| crystal | space group | theory | remark | highest zone-center phonon [cm-1] |
|---|---|---|---|---|
| Al4Ga3InAs8 | R3m | DFT (r2SCAN) | without LO-TO splitting | 387 |